[RPBE + transition-state theory with r2SCAN vibrations] MoSi2 [I4/mmm], 0.2 at.% excess Mo (remark: the same calculation in r2SCAN missed its lab check on diffusion in compounds; may not be converged with the cell's size; a lower path may exist): activation energy for net-transport (non-tracer) diffusion of whole formula units in the basal plane at 300 °C = 1.27 eV, log10 of the mass-transport (not tracer) diffusion coefficient of whole formula units in cm²/s at 100 °C in the basal plane = -21.2, log10 of the mass-transport (not tracer) diffusion coefficient of whole formula units in cm²/s at 300 °C in the basal plane = -15.0, log10 of the mass-transport (not tracer) diffusion coefficient of whole formula units in cm²/s at 400 °C in the basal plane = -13.4